DFT (PBEsol) predicts that CrB-type YSi (space group #63) has a bulk modulus of 96 GPa.
PET-OMat-S (machine-learned potential) predicts that MgHg3SeTe3 (space group #160) has a bulk modulus of 35 GPa.
PET-OMat-S (machine-learned potential) gives the sodium thallium gallium selenide Na2TlGaSe6 (space group #8) a bulk modulus of 18 GPa.
EAM (force field) gives the Ti-Cu-Ag-Al compound Ti4CuAgAl6 (space group #12) (remark: doubtful: it relaxed to a cell whose proportions differ from the given one's by over 8%) a bulk modulus of 69 GPa.
DFT (PBEsol) predicts that BaScAgS2Se (space group #63) has a bulk modulus of 55 GPa.
HSE03 predicts that the Cd-La-Y compound Cd4LaY (space group #216) has a bulk modulus of 55 GPa.
DFT (PBEsol) gives the barium silver gold arsenide Ba2AgAuAs2 (space group #187) a bulk modulus of 56 GPa.
DFT (PBEsol) gives InBP2 (space group #26) a bulk modulus of 100 GPa.
PET-MAD-S 1.6 (machine-learned potential) gives the Ti-Ag-Ga compound TiAgGa (space group #129) a bulk modulus of 100 GPa.
DFT (PBEsol) gives the barium zirconium nitride BaZrN2 (space group #122) a bulk modulus of 86 GPa.
DFT (PBEsol) predicts that HgZn2S2Te (space group P3m1) has a bulk modulus of 60 GPa.
HSE06+D3(BJ) gives YZnNS (space group #166) a bulk modulus of 61 GPa.
PET-OMat-S (machine-learned potential) gives Ca2MgNBi (space group #123) a bulk modulus of 58 GPa.
HSE06 hybrid DFT predicts that the titanium manganese rhodium silicide TiMnRhSi (space group #216) has a bulk modulus of 243 GPa.
PET-OMat-S (machine-learned potential) predicts that Ag2CuGeTe4 (space group I-42m) has a bulk modulus of 44 GPa.
r2SCAN meta-GGA predicts that the lutetium aluminum oxide LuAlO3 (space group #11) has a bulk modulus of 158 GPa.